Calculated properties

With HSE06, we obtain for trigonal Li2RhO2F (P-3m1) a calculated smallest direct gap of 3.747 eV and a direction-averaged hole mass mh (harmonic mean) of 4.265 m_0.
Calculations on trigonal Cd4Zn2Se5Te (P3m1) with r²SCAN+SOC (remark: doubtful: the gap is so narrow that the bands may be crossed or inverted) yield a calculated smallest direct gap of 0.092 eV.
With mBJ, we obtain for MgZrO3 (R-3) a calculated smallest direct gap of 5.672 eV.
Calculations on monoclinic ordered ZnS0.25Se0.75 (Cm) with B1WC yield a calculated smallest direct gap of 2.375 eV.
Calculations on tetragonal ordered Ge0.125Si0.875 (P-4m2) (biaxial ε∥ = +3%, (001) plane) with r2SCAN yield a calculated smallest direct gap of 0.436 eV.
Calculations on rhombohedral LaAuO2 (R-3m) (biaxial ε∥ = +1%, (0001) plane) with DD-r²SCANH yield a calculated smallest direct gap of 4.496 eV.
Calculations on orthorhombic AuAlO2 (Pna2_1) with HSE06 yield a calculated smallest direct gap of 3.163 eV.
With SCAN+rVV10, we obtain for triclinic MgGa2Se3Te (P1) (uniaxial strain ∥ [010]: +1.5%) a calculated smallest direct gap of 2.073 eV.